Simulation summary

* Pca2_1 HfO2 (011) slab in vacuum (8 cation layers), polar axis [001], (1×2) surface cell of 74 Å² with 3 × (OH⁻ adsorbed on the P+ surface, H⁺ on the P− surface): r2SCAN on r2SCAN+rVV10 geometries (remark: not checked against measurements; it may have no barrier to the lower form; sensitive to the arrangement of H; only metastable) E_vac(P+ face) − E_vac(P− face) 0.16 eV